Simulation summary

| Formula | System | Theory | Remark | Activation energy from the adsorbed state [eV] | Apparent activation energy relative to the separated reactants [eV] |
|---|---|---|---|---|---|
| TiN(111) with 1 ML of O in the next N positions and H on 1/3 of the O, holding the O-MoO₂Br* left by O-H* + MoO₂Br₂ → O-MoO₂Br* + HBr | reaction MoO2Br* + H2 → MoHOBr(OH)*, lateral cell area: 0.93 nm² | RPBE//r²SCAN+rVV10 | not checked against measurements; a higher saddle may lie on the way; other bonds change too; the reference surface relaxed to a lower form | 1.29 | 1.32 |
| (1̄11) facet of monoclinic HfO₂ bearing 2.3 terminal and 6.9 bridging chlorine atoms per square nanometer | reaction Cl* + HfCp(NMe2)3 → NMe2* + Hf(C5H5)Cl(NMe2)2 (HfCp(NMe2)3 = (cyclopentadienyl)tris(dimethylamido)hafnium), lateral cell area: 1.31 nm² | HSE06-D3(BJ)//r²SCAN+rVV10 | r2SCAN+rVV10 missed its lab check on barriers; includes the strain of a crowded layer | 2.05 | 1.12 |